Crystal & Symmetry & Functional & K 3p orbital occupancy per atom & Occupied K 3p band center relative to the valence band maximum [eV] & N 2p orbital occupancy per atom & Occupied N 2p band center relative to the valence band maximum [eV] & I 5p orbital occupancy per atom & Occupied I 5p band center relative to the valence band maximum [eV] \\
\hline
tetragonal K$_{2}$N$_{3}$I & P4/mbm & r²SCAN & 6.0 & -12.71 & 3.3 & -4.13 & 5.7 & -0.97 \\